Calculated properties

Formula & Symmetry & System & Functional & Remark & Result \\
\hline
triclinic VHf$_2$Te$_6$ & P-1, no. 2 & substitutional Fe impurity at the vanadium site (Fe$_{\mathrm{V}}$), 1/4 substitution & HSE & - & average DOS within approximately ±0.4 eV of the Fermi level 0.234 states/eV per atom; spin polarization near the Fermi level 35.74 %; net spin magnetisation per cell 8.869 Bohr magnetons; maximum local spin moment 3.551 Bohr magnetons \\
monoclinic Al$_3$Ag$_5$ & C2/m, no. 12 & - & r²SCAN & - & average DOS within approximately ±0.4 eV of the Fermi level 0.233 states/eV per atom \\
hexagonal Zr$_5$Sb$_3$As & P6$_3$/mcm, no. 193 & - & r2SCAN+rVV10+SOC & - & average DOS within approximately ±0.4 eV of the Fermi level 0.527 states/eV per atom \\
orthorhombic Sc$_4$CSeS$_2$ & Cmmm, no. 65 & - & GGA-PBEsol & - & average DOS within approximately ±0.4 eV of the Fermi level 0.324 states/eV per atom; G$_{VRH}$ 79.26 GPa; polycrystalline Young's modulus (Hill) 193.0 GPa; highest Gamma-point phonon wavenumber of the calculated cell 470.6 cm-1; formation energy referenced to the Cmmm phases of Sc$_4$CSe$_3$ and Sc$_4$CS$_3$ -31.98 meV/atom; ν$_{VRH}$ 0.218 \\
trigonal NbTa$_4$CN$_4$ & P3m1, no. 156 & substitutional Mo impurity at the Nb site (Mo$_{\mathrm{Nb}}$), 1/4 substitution & HSE & - & average DOS within approximately ±0.4 eV of the Fermi level 0.214 states/eV per atom \\
triclinic Co$_8$ScMo$_3$ & P1, no. 1 & two solute atoms near each other & r²SCAN & doubtful & average DOS within approximately ±0.4 eV of the Fermi level 0.851 states/eV per atom; spin polarization near the Fermi level -0.24 %; net spin magnetisation per cell 9.72 Bohr magnetons; maximum local spin moment 1.470 Bohr magnetons \\
orthorhombic Cu$_4$La$_2$CaSi$_4$ & Immm, no. 71 & neutral La-on-Cu antisite defect (La$_{\mathrm{Cu}}$) (4-fold site), supercell size: 33 atoms & r²SCAN & - & average DOS within approximately ±0.4 eV of the Fermi level 0.443 states/eV per atom \\
rhombohedral Ga$_2$NiFe$_4$ & R-3m, no. 166 & neutral C interstitial (C$_{\mathrm{i}}$), supercell size: 28 atoms & r²SCAN & - & average DOS within approximately ±0.4 eV of the Fermi level 0.496 states/eV per atom; spin polarization near the Fermi level -26.24 %; maximum local spin moment 2.766 Bohr magnetons \\